We ran r2SCAN+rVV10 and r2SCAN on F7Sb2 [P21/m] and found that its frequency of the strongest IR mode is 451 1/cm, its absolute infrared intensity of the most intense band is 537 km/mol, its infrared intensity sum is 3122 km/mol and its max. polar LO freq. is 686 1/cm.

When Ag5AsO4Se [P4/nmm] is calculated with DFT (r2SCAN), the frequency of the strongest IR mode is 774 1/cm, the absolute infrared intensity of the most intense band is 1306 km/mol, the infrared intensity sum is 4197 km/mol and the max. polar LO freq. is 821 1/cm.

We ran r2SCAN and HSE06 on F6GePd [R-3] and found that its frequency of the strongest IR mode is 578 1/cm, its absolute infrared intensity of the most intense band is 856 km/mol, its infrared intensity sum is 2231 km/mol and its max. polar LO freq. is 681 1/cm.

When YInGeS4 [P21] is calculated with r2SCAN+rVV10 and r2SCAN, the frequency of the strongest IR mode is 236 1/cm, the absolute infrared intensity of the most intense band is 403 km/mol, the infrared intensity sum is 2609 km/mol and the max. polar LO freq. is 425 1/cm.

We ran PBEsol+U on MgMo2O4 [Fd-3m] and found that its frequency of the strongest IR mode is 435 1/cm, its absolute infrared intensity of the most intense band is 2912 km/mol, its infrared intensity sum is 4269 km/mol and its max. polar LO freq. is 653 1/cm.

We ran DFT (r2SCAN) on high-pressure orthorhombic FeP4 and found that its frequency of the strongest IR mode is 364 1/cm, its absolute infrared intensity of the most intense band is 545 km/mol, its infrared intensity sum is 2785 km/mol and its max. polar LO freq. is 527 1/cm.

When huntite-type B4CeO12Sc3 is calculated with r2SCAN+U and HSE06, the frequency of the strongest IR mode is 1221 1/cm, the absolute infrared intensity of the most intense band is 8248 km/mol, the infrared intensity sum is 22289 km/mol and the max. polar LO freq. is 1425 1/cm.

We ran r2SCAN+U and HSE06 on B2MgMnO5 [P-1] and found that its frequency of the strongest IR mode is 1400 1/cm, its absolute infrared intensity of the most intense band is 1880 km/mol, its infrared intensity sum is 7080 km/mol and its max. polar LO freq. is 1547 1/cm.

When AlCr4NiS8 [F-43m] is calculated with r2SCAN and HSE06, the frequency of the strongest IR mode is 421 1/cm, the absolute infrared intensity of the most intense band is 2112 km/mol, the infrared intensity sum is 3970 km/mol and the max. polar LO freq. is 445 1/cm.

We ran r2SCAN+rVV10 and r2SCAN on As2Sr3 [Pnma] and found that its frequency of the strongest IR mode is 131 1/cm, its absolute infrared intensity of the most intense band is 264 km/mol, its infrared intensity sum is 1275 km/mol and its max. polar LO freq. is 202 1/cm.

We ran DFT (r2SCAN) on BO2TeY [Cmc21] and found that its frequency of the strongest IR mode is 1452 1/cm, its absolute infrared intensity of the most intense band is 2527 km/mol, its infrared intensity sum is 4928 km/mol and its max. polar LO freq. is 1566 1/cm.

When CaO4Sn2 [Imma] is calculated with DFT (r2SCAN), the frequency of the strongest IR mode is 360 1/cm, the absolute infrared intensity of the most intense band is 1256 km/mol, the infrared intensity sum is 5568 km/mol and the max. polar LO freq. is 641 1/cm.

We ran r2SCAN+rVV10 and r2SCAN on HfZr3Se8 [R-3m] and found that its frequency of the strongest IR mode is 110 1/cm, its absolute infrared intensity of the most intense band is 6091 km/mol, its infrared intensity sum is 6588 km/mol and its max. polar LO freq. is 263 1/cm.

We ran DFT (r2SCAN) on cubic perovskite CdCsF3 [Pm-3m] and found that its frequency of the strongest IR mode is 149 1/cm, its absolute infrared intensity of the most intense band is 510 km/mol, its infrared intensity sum is 974 km/mol and its max. polar LO freq. is 429 1/cm.

When Sr2B2O5 [P21/c] is calculated with DFT (r2SCAN), the frequency of the strongest IR mode is 1379 1/cm, the absolute infrared intensity of the most intense band is 1834 km/mol, the infrared intensity sum is 6526 km/mol and the max. polar LO freq. is 1491 1/cm.

When Ca2SnGeN4 [Pmn21] is calculated with DFT (r2SCAN), the frequency of the strongest IR mode is 511 1/cm, the absolute infrared intensity of the most intense band is 979 km/mol, the infrared intensity sum is 7555 km/mol and the max. polar LO freq. is 793 1/cm.